DFT results

formula  symmetry  case  functional  remark  result
thortveitite-type indium pyrosilicate  -  ion: Cu, by: interstitial, directions: 1  r2SCAN (on a learned potential's structures, which DFT didn't relax again where its forces were small, with any size correction from that potential's own relaxations)  -  migration barrier for interstitial Cu along the easiest path 0.63 eV
Ti2BeSi2  C2/m  (001) surface  r2SCAN meta-GGA  on (001), O next to Ti, H to Si and Ti  barrier to splitting adsorbed H2O in r2SCAN 0.68 eV; barrier to splitting gaseous H2O in r2SCAN 0.04 eV; energy of H2O's fragments side by side in r2SCAN -0.77 eV; transition-state energy for splitting H2O in r2SCAN 0.041 eV